Computed values

exchange reaction HfH₃I(g) + AlH₃(g) → HfH₄(g) + AlH₂I(g) by collision-limit rate theory on PBE0-D3(BJ)//ωB97X-D3(BJ) (remark: not checked against measurements; no saddle was found, and the real rate may be far lower; the pair may be trapped as a complex) → log10 of an upper bound on the rate constant in cm³ molecule⁻¹ s⁻¹ (100 °C, high-pressure limit) -16.9, log10 of an upper bound on the rate constant in cm³ molecule⁻¹ s⁻¹ (200 °C, high-pressure limit) -15.3, log10 of an upper bound on the rate constant in cm³ molecule⁻¹ s⁻¹ (300 °C, high-pressure limit) -14.3, log10 of an upper bound on the rate constant in cm³ molecule⁻¹ s⁻¹ (400 °C, high-pressure limit) -13.5
amorphous Ni₅₅W₄₅ with one Ni atom replaced by Ta, mean over sites by r2SCAN (remark: not checked against measurements; a learned potential made the glass; only 1 site gave a value; sites were chosen for an easy hop of the host's atom) → barrier to hop into a neighbouring Ni vacancy 0.13 eV
HCOOH adsorbed on the (211) face of rhodium with an existing adlayer of 1.7 acac/nm², 1.78 nm² cell, acac: acetylacetonate by rev-vdW-DF2 → net Bader charge on the adsorbate -0.02 e, work function change on adsorption -0.21 eV, highest harmonic wavenumber of the adsorbate 3009 cm-1
gas-phase dissociative ionization e⁻ + NiCl2(OMe2) → NiCl2 + Me2O⁺ + 2 e⁻ by CCSD(T)//ωB97X-D3(BJ) (remark: not checked against measurements) → thermochemical threshold energy at 0 K 10.92 eV
hafnium silicate (HfSiO₄) (space group I4₁/amd, no. 141), Si_Hf-F_O pair, charge +2, spin 1/2, about C1 symmetry, nucleus: F with 1 Si at 1.64 Å and 1 Hf at 2.47 Å, part of the defect, 2.82 Å from the atom with the most spin by HSE06 (remark: in a test radical the isotropic part was over 25% off the all-electron value) → principal ¹⁹F hyperfine value (smallest in size) -3.03 MHz, principal ¹⁹F hyperfine value (middle in size) -11.0 MHz, principal ¹⁹F hyperfine value (largest in size) -11.4 MHz, core-polarization part of the isotropic ¹⁹F hyperfine coupling -0.12 MHz
a Si dangling bond (backed by three Si) with B in place of the Si near the interface of Si2N2O on Si(001), 1.0 Å into the Si from interface 2 by HSE06 (remark: one site in one model; this method missed its lab check) → isotropic B-11 hyperfine coupling of the atom with the most spin (charge state -1) 58.9 MHz
the reaction cyclo[C(CH2)CCCHCH]* → cyclo[C(CH)CCCHCH]* + H* on Al-terminated D023-ZrAl3(110) by harmonic transition-state theory on rev-vdW-DF2 (remark: this method missed its lab check on barriers) → log10 of the forward rate constant in s⁻¹ (200 °C) 0.5, log10 of the forward rate constant in s⁻¹ (300 °C) 2.7, log10 of the forward rate constant in s⁻¹ (400 °C) 4.3, log10 of the backward rate constant in s⁻¹ (300 °C, per site at unit coverages) 3.2
amorphous SiO2 with 4.1 OH per nm², band of the Hf-O stretch of OH bonded to Hf (the higher in wavenumber of 2 such; one mode per cell) at the reacting site after the step O-H* + O-Hf(OH)3* → (O)2Hf(OH)2* + H2O (earlier: HfCl4 binds at O-H and loses Cl as HCl, then H2O replaces the grafted group's Cl with OH, releasing HCl (three times)), 1.5 nm² cell by PBEsol (remark: such values missed their lab check in r2SCAN+rVV10; one small patch, and a learned potential made the glass; the product may have lower forms) → harmonic wavenumber 716 cm-1
a-InGaZnO (In:Ga:Zn = 2:1:3), O atom (bonded to 1 In, 1 Ga and 1 Zn; 2.83 Å from the defect) at interstitial H (charge -1; as H on metal; nearest metals In at 1.8 Å, Ga at 1.9 Å, Zn at 2.5 Å, Zn at 3.2 Å and In at 3.3 Å) by r2SCAN (remark: such values missed their lab check; a learned potential made the glass; usually not the lowest form at this charge; includes a lasting rearrangement of the glass) → quadrupole coupling C_Q of ¹⁷O 4.29 MHz, field-gradient asymmetry η 0.77
aqueous-phase Si–N bond breaking by H₃PO₄ in silicon nitride modeled by the SiF₃-NHSi(OH)₃ cluster, 3 further explicit waters, etchant at 1 mol/L, associative path by ωB97M-V/SMD//B3LYP-D4 (remark: this method missed its lab check; the vibrations don't confirm a saddle) → electronic energy of the first transition state relative to the separated reactants (Si-O forms) -48.6 kJ/mol
aluminum nitride (AlN) (space group P6₃mc, no. 186), Al-site Cr at an a-type TED, Burgers vector 1/3⟨11-20⟩, line along [0001], glide plane (1-100), core structure: 4 ring, one defect per 10.0 Å of line by r2SCAN (remark: this method missed its lab check in Si; the clean core has a lower form, which was corrected for) → binding energy to the dislocation (positive if they attract, Fermi level 0.56 eV above the valence band) 0.77 eV, binding energy to the dislocation (positive if they attract, Fermi level 3.09 eV above the valence band) 2.38 eV
amorphous In-Ga-Zn oxide (In:Ga:Zn = 1:3:6), Zn atom (bonded to 3 O and 1 H; to 4 O without the defect; 1.74 Å from the defect) at an O vacancy holding one H (charge +1; as H on metal; the missing O was bonded to 1 Ga and 3 Zn; nearest metals Zn at 1.7 Å, Zn at 2.1 Å, Ga at 2.7 Å, Zn at 2.7 Å and Ga at 3.5 Å) by HSE06 on r²SCAN geometries (remark: such values missed their lab check; a learned potential made the glass) → quadrupole coupling C_Q of ⁶⁷Zn -16.3 MHz
amorphous silicon nitride with excess silicon and 13 at.% incorporated H (SiN:H, simulated as Si₅₂N₅₆H₁₆), reaction Si-N + HBr → Si-Br + H-N of one molecule with one Si-N bond, at one 1.75 Å bond picked as typical, with the attacked Si bonded to 1 H and 3 N, and the leaving N to 3 Si at angles of 108° and 133° to the bond by transition-state theory on r²SCAN+rVV10 (remark: not checked against measurements; the glass is a bond-switching model; the highest of 2 saddles; no tunnelling or back reaction) → log10 of the prefactor in s⁻¹ (including the zero-point term, 900 °C) 13.4
reaction Ir(EtCp)(chd)* → Ir(cyclo[C(CHCH3)CHCHCHCH])(chd)* + H* on Ir(211) precovered with 7.7 CO per nm², 1.82 nm² cell, chd: 1,3-cyclohexadiene by rev-vdW-DF2 (remark: this method missed its lab check on clean surfaces' barriers; the barrier may be far too high, as the path may not begin at the reactant's lowest pose; the clean surface's value is doubtful; it binds differently on the clean surface) → energy of the transition state less that on the clean surface, both relative to the gas 3.71 eV
the reaction SiBrI3* → SiI3* + Br* on Mo/Si-terminated tetragonal MoSi2(110) by rev-vdW-DF2 (remark: the barrier may be too low, as DFT didn't follow the whole path) → Br-Si distance in the transition state (breaking bond) 3.62 Å, magnitude of the transition state's imaginary frequency (rigid slab) 25 cm-1, net Bader charge on the adsorbate in the transition state -0.80 e, zero-point correction to the forward barrier -0.01 eV
gaseous InCl2(AsH3), name: (arsine)dichloroindium by G0W0@ωB97X-D3(BJ)//ωB97X-D3(BJ) (remark: not checked against measurements) → binding energy of occupied level 1 (counted from the highest, with levels of like energy grouped) 8.3 eV, binding energy of occupied level 2 (counted from the highest, with levels of like energy grouped) 10.6 eV, binding energy of occupied level 3 (counted from the highest, with levels of like energy grouped) 10.9 eV, binding energy of occupied level 4 (counted from the highest, with levels of like energy grouped) 11.1 eV, binding energy of occupied level 5 (counted from the highest, with levels of like energy grouped) 11.3 eV, binding energy of occupied level 6 (counted from the highest, with levels of like energy grouped) 11.5 eV